Relaxed structures from a DFT study of the reaction N2O* → NO* + N* on Ir(111) precovered with 7.8 Cl per nm²

They can include metastable forms and reference structures, such as a clean host or a free molecule. Learned potentials proposed many of the starting structures, and made any amorphous part.

A slab (Cl8Ir96), relaxed in rev-vdW-DF2 with the first 64 atoms held:
104
Lattice="10.9144 0 0 -5.4572 9.4522 0 0 0 27.5" pbc="T T F"
Ir 1.364 0.788 6
Ir 4.093 0.788 6
Ir 6.822 0.788 6
Ir 9.55 0.788 6
Ir 0 3.151 6
Ir 2.729 3.151 6
Ir 5.457 3.151 6
Ir 8.186 3.151 6
Ir -1.364 5.514 6
Ir 1.364 5.514 6
Ir 4.093 5.514 6
Ir 6.822 5.514 6
Ir -2.729 7.877 6
Ir 0 7.877 6
Ir 2.729 7.877 6
Ir 5.457 7.877 6
Ir 0 0 8.228
Ir 2.729 0 8.228
Ir 5.457 0 8.228
Ir 8.186 0 8.228
Ir -1.364 2.363 8.228
Ir 1.364 2.363 8.228
Ir 4.093 2.363 8.228
Ir 6.822 2.363 8.228
Ir -2.729 4.726 8.228
Ir 0 4.726 8.228
Ir 2.729 4.726 8.228
Ir 5.457 4.726 8.228
Ir -4.093 7.089 8.228
Ir -1.364 7.089 8.228
Ir 1.364 7.089 8.228
Ir 4.093 7.089 8.228
Ir 0 1.575 10.456
Ir 2.729 1.575 10.456
Ir 5.457 1.575 10.456
Ir 8.186 1.575 10.456
Ir -1.364 3.938 10.456
Ir 1.364 3.938 10.456
Ir 4.093 3.938 10.456
Ir 6.822 3.938 10.456
Ir -2.729 6.301 10.456
Ir 0 6.301 10.456
Ir 2.729 6.301 10.456
Ir 5.457 6.301 10.456
Ir -4.093 8.665 10.456
Ir -1.364 8.665 10.456
Ir 1.364 8.665 10.456
Ir 4.093 8.665 10.456
Ir 1.364 0.788 12.684
Ir 4.093 0.788 12.684
Ir 6.822 0.788 12.684
Ir 9.55 0.788 12.684
Ir 0 3.151 12.684
Ir 2.729 3.151 12.684
Ir 5.457 3.151 12.684
Ir 8.186 3.151 12.684
Ir -1.364 5.514 12.684
Ir 1.364 5.514 12.684
Ir 4.093 5.514 12.684
Ir 6.822 5.514 12.684
Ir -2.729 7.877 12.684
Ir 0 7.877 12.684
Ir 2.729 7.877 12.684
Ir 5.457 7.877 12.684
Ir 2.731 0 14.858
Ir 8.194 0.008 14.905
Ir -1.346 2.352 14.89
Ir 1.371 2.35 14.923
Ir 4.1 2.357 14.925
Ir 6.81 2.354 14.896
Ir -2.724 4.72 14.882
Ir 0.009 4.7 14.945
Ir 2.736 4.738 14.911
Ir -1.359 7.09 14.885
Ir 1.355 7.074 14.903
Ir 4.117 7.074 14.906
Ir 6.833 7.065 14.949
Ir 0.018 9.441 14.939
Ir 5.453 9.429 14.947
Ir 5.462 4.707 14.96
Ir 2.734 1.532 17.044
Ir -1.325 3.904 17.05
Ir 8.194 1.541 17.057
Ir 0.013 1.554 17.148
Ir 1.381 3.944 17.113
Ir 4.093 3.941 17.109
Ir 6.809 3.932 17.075
Ir -2.694 6.296 17.09
Ir 0.003 6.299 17.106
Ir 2.727 6.288 17.058
Ir -4.08 8.645 17.082
Ir -1.355 8.667 17.052
Ir 1.356 8.661 17.075
Ir 4.119 8.664 17.08
Ir 5.466 1.559 17.154
Ir 5.487 6.28 17.154
Cl 8.169 3.148 18.955
Cl 2.698 7.897 19.004
Cl -2.752 9.329 19.021
Cl 2.726 3.832 19.139
Cl -1.284 6.225 19.158
Cl -0.048 1.486 19.47
Cl 5.49 1.472 19.474
Cl 5.634 6.23 19.466
